Computed values

| formula | case | functional | remark | impurity segregation energy with respect to the substitutional position in bulk Mo (negative = attractive) [eV] |
|---|---|---|---|---|
| Fe at a Σ = 19 (116)[1-10] symmetric tilt GB in body-centred cubic Mo | solute on the Mo site 1.9 Å away from the interface plane, boundary area of 0.61 nm² per solute atom | r2SCAN | this method missed its lab check | -0.37 |